Computed values

parallel bilayer of MoSi2N4 with its upper layer shifted 5/12 of the cell's long diagonal from AbBcBbA AbBcBbA stacking, sites lettered from the bottom, anions in capitals, AbBcBbA BcCaCcB is at 1/3 / r2SCAN+rVV10 (remark: not checked against measurements) / energy relative to AbBcBbA BcCaCcB stacking 6.96 meV per unit cell / d_int (distance between the layers' facing atomic planes) 3.033 Å / electrostatic potential jump from the vacuum below to the vacuum above 87.4 mV
parallel bilayer of WSi2N4 on MoSi2N4 in AbBcBbA AbBcBbA stacking, sites labeled bottom to top, uppercase for anions and lowercase for cations, strained to the same lattice parameter / HSE06-D3(BJ) on r2SCAN+rVV10 geometries (remark: not checked against measurements; sensitive to the layer spacing, which this method didn't relax) / energy relative to AbBcBbA BcCaCcB stacking 90.78 meV per unit cell